Simulation summary

formula	space group	functional	result
Y3MgSc3Se8	No. 166	r²SCAN	per-atom electron population of the occupied Y(4d) states 2.1; per-atom electron population of the occupied Sc(3d) states 1.8; barycentre of the filled part of the Sc 3d band referenced to the Fermi energy -3.43 eV; per-atom electron population of the occupied Se(4p) states 4.8; barycentre of the filled part of the Se 4p band referenced to the Fermi energy -4.66 eV
CsCr(PO4)2	No. 12	r²SCAN+U	per-atom electron population of the occupied O(2p) states 4.9; barycentre of the filled part of the O 2p band referenced to the Fermi energy -3.02 eV
YMgB14	No. 74	r²SCAN	per-atom electron population of the occupied Y(4d) states 1.9; barycentre of the filled part of the Y 4d band referenced to the Fermi energy -4.86 eV; per-atom electron population of the occupied B(2p) states 2.4; barycentre of the filled part of the B 2p band referenced to the Fermi energy -6.50 eV
RuPt2	No. 139	r²SCAN	per-atom electron population of the occupied Ru(4d) states 7.2; barycentre of the filled part of the Ru 4d band referenced to the Fermi energy -3.17 eV; per-atom electron population of the occupied Pt(5d) states 8.9; barycentre of the filled part of the Pt 5d band referenced to the Fermi energy -3.97 eV
Ho3Ir2Ge3	No. 63	r²SCAN	per-atom electron population of the occupied Ho(5d) states 2.1; barycentre of the filled part of the Ho 5d band referenced to the Fermi energy -2.70 eV; per-atom electron population of the occupied Ir(5d) states 8.1; barycentre of the filled part of the Ir 5d band referenced to the Fermi energy -2.85 eV; per-atom electron population of the occupied Ge(4s) states 1.3; barycentre of the filled part of the Ge 4s band referenced to the Fermi energy -9.12 eV
CaAgSn2	No. 139	r²SCAN	per-atom electron population of the occupied Ag(4d) states 9.8; barycentre of the filled part of the Ag 4d band referenced to the Fermi energy -5.18 eV; per-atom electron population of the occupied Sn(5s) states 1.7; barycentre of the filled part of the Sn 5s band referenced to the Fermi energy -7.03 eV; per-atom electron population of the occupied Sn(5p) states 3.0; barycentre of the filled part of the Sn 5p band referenced to the Fermi energy -2.60 eV
RbK3Sb2O5	No. 8	r²SCAN	per-atom electron population of the occupied Rb(4p) states 6.0; VBM-referenced center of mass of the occupied Rb 4p partial DOS -10.09 eV; per-atom electron population of the occupied K(3p) states 6.0; VBM-referenced center of mass of the occupied K 3p partial DOS -12.49 eV; per-atom electron population of the occupied Sb(5s) states 1.3; VBM-referenced center of mass of the occupied Sb 5s partial DOS -6.23 eV
Pd5AuIn2	No. 55	r²SCAN	per-atom electron population of the occupied Pd(4d) states 9.4; barycentre of the filled part of the Pd 4d band referenced to the Fermi energy -2.41 eV; per-atom electron population of the occupied Au(5d) states 9.7; barycentre of the filled part of the Au 5d band referenced to the Fermi energy -4.29 eV; per-atom electron population of the occupied In(5s) states 1.1; barycentre of the filled part of the In 5s band referenced to the Fermi energy -5.86 eV
Fr2IBr	No. 166	r²SCAN+rVV10	per-atom electron population of the occupied I(5p) states 5.7; VBM-referenced center of mass of the occupied I 5p partial DOS -0.18 eV; per-atom electron population of the occupied Br(4p) states 5.8; VBM-referenced center of mass of the occupied Br 4p partial DOS -0.74 eV
Ba5Zn4In	No. 123	r²SCAN	per-atom electron population of the occupied In(5p) states 2.7; barycentre of the filled part of the In 5p band referenced to the Fermi energy -0.95 eV
C5H11N2O5P	No. 2	r²SCAN+rVV10	per-atom electron population of the occupied O(2p) states 5.0; VBM-referenced center of mass of the occupied O 2p partial DOS -3.69 eV; per-atom electron population of the occupied N(2p) states 3.9; VBM-referenced center of mass of the occupied N 2p partial DOS -5.83 eV
Y3Ir2Ga	No. 123	r²SCAN	per-atom electron population of the occupied Ga(4p) states 2.2; barycentre of the filled part of the Ga 4p band referenced to the Fermi energy -2.13 eV
Sr2PdGe2	C2/m	r²SCAN	per-atom electron population of the occupied Pd(4d) states 9.5; barycentre of the filled part of the Pd 4d band referenced to the Fermi energy -2.98 eV; per-atom electron population of the occupied Ge(4s) states 1.6; barycentre of the filled part of the Ge 4s band referenced to the Fermi energy -8.19 eV; per-atom electron population of the occupied Ge(4p) states 3.4; barycentre of the filled part of the Ge 4p band referenced to the Fermi energy -2.00 eV
Sc4Nb2Ga3N3	No. 15	r²SCAN	per-atom electron population of the occupied Ga(4p) states 2.3; barycentre of the filled part of the Ga 4p band referenced to the Fermi energy -2.44 eV; per-atom electron population of the occupied N(2p) states 4.1; barycentre of the filled part of the N 2p band referenced to the Fermi energy -4.95 eV
Sr2PdMoO6	No. 12	r²SCAN	per-atom electron population of the occupied Pd(4d) states 8.5; VBM-referenced center of mass of the occupied Pd 4d partial DOS -2.02 eV; per-atom electron population of the occupied Mo(4d) states 3.4; VBM-referenced center of mass of the occupied Mo 4d partial DOS -5.03 eV; per-atom electron population of the occupied O(2p) states 5.0; VBM-referenced center of mass of the occupied O 2p partial DOS -3.12 eV
BiInSn2Te4	No. 119	r²SCAN+rVV10	per-atom electron population of the occupied In(5p) states 1.5; per-atom electron population of the occupied Sn(5s) states 1.9; barycentre of the filled part of the Sn 5s band referenced to the Fermi energy -6.51 eV; per-atom electron population of the occupied Sn(5p) states 2.0; per-atom electron population of the occupied Te(5s) states 1.8; barycentre of the filled part of the Te 5s band referenced to the Fermi energy -11.57 eV